Simulation summary

Ti₃Mo₂ (R-3m, no. 166) | HSE06 hybrid DFT | atomic volume 16.2 Å3/atom